First-principles data

Calculations on the band of the O-H stretch of OH bonded to Al and Hf (the higher in wavenumber of 2 such; one mode per cell) at the reacting site after the step O-H* + HfCl4 → O-HfCl3* + HCl on hydroxylated α-Al2O3(1-102) with terminal and bridging OH densities of 4.1 and 4.1 nm⁻² (simulation cell of 1.2 nm²) with rev-vdW-DF2 (remark: the product may have lower forms) yield an average length of the bonds undergoing the stretching vibration of 0.973 Å.

With DD-RSH-CAM, we obtain for Ir on Mg's site in MgZnSe2 [P-4m2] (an ordered alloy) a nearest-neighbor Ir-Se distance (charge state 0) of 2.51 Å, an off-center distance of the Ir dopant, charge state 0 of 0.01 Å, a nearest-neighbor Ir-Se distance (charge state -1) of 2.45 Å and an off-center distance of the Ir dopant, charge state -1 of 0.40 Å.

With harmonic transition-state theory on rev-vdW-DF2, we obtain for the reaction BHOC(CH3)(CHC(CH3)(O))* → BOC(CH3)(CHC(CH3)(O))* + H* on Pt(111) (remark: this method missed its lab check on barriers; the saddle has no imaginary mode on a rigid slab) a decadic logarithm of the forward rate coefficient in s⁻¹ at 200 °C of 12.5, a decadic logarithm of the forward rate coefficient in s⁻¹ at 300 °C of 12.5, a decadic logarithm of the forward rate coefficient in s⁻¹ at 400 °C of 12.6 and a log10 of the reverse rate coefficient in s⁻¹ per surface site at 300 °C, for unit coverages of the reacting species of 6.4.

Calculations on the gas-phase dissociative electron attachment e⁻ + Ni(CO)2(NCMe) → Ni(CO)2⁻ + MeCN (NCMe: acetonitrile) with r²SCAN-D4//ωB97X-D3(BJ) (remark: not checked against measurements; the double hybrid and the other functionals disagree) yield a thermochemical onset at 0 K of 0.51 eV.

With optB86b-vdW on r²SCAN geometries, we obtain for Cr migration by the interstitial mechanism in NbC [Fm-3m] (remark: not checked against measurements) an activation energy for migration in three dimensions of 1.25 eV and a dissolution energy of Cr at the rate-limiting saddle point (reference: bulk chromium) of 7.03 eV.

With PBEsol (partly with r²SCAN force constants) + T-matrix and Boltzmann transport, we obtain for a substitutional Au impurity at the Ge site in zincblende GeSi (ordered approximant, net defect charge +1 e, e-ph scattering omitted) (remark: the same calculation in r2SCAN missed its lab check on dopants that give free carriers; rough, as it's largely extrapolated to long waves; rough, as its electronic state depends on the k-points; the real, disordered material conducts heat much less well; the force constants are rough) a lattice thermal conductivity (LTC) with 1 × 10^21 defects/cm^3 at T = 300 K of 5.51 W/m-K.

Calculations on an O atom (bonded to 1 In and 2 Ga at 1.88 to 2.15 Å) in a-InGaZnO (In:Ga:Zn = 2:3:1) (pristine structure from quench run 8) with HSE06 on r²SCAN geometries (remark: such values missed their lab check; a learned potential made the glass) yield a ¹⁷O quadrupole coupling C_Q (eQV_zz/h) of 5.67 MHz.

Calculations on a surface Si atom (bonded to 3 Si, and to Sb of the adsorbate; level with the adsorbate-free surface's top heavy atom) beside the adsorbed product of the step Si-H* + Sb(NMe2)3 → Si-Sb(NMe2)2* + HNMe2 on Si(100)-(2×1), with one H on each dimer atom (coverage 0.85 per nm²) with r²SCAN on r²SCAN+rVV10 geometries (remark: the product may have lower forms) yield an atoms-in-molecules (AIM) charge on Si in the ground state of -0.06 e.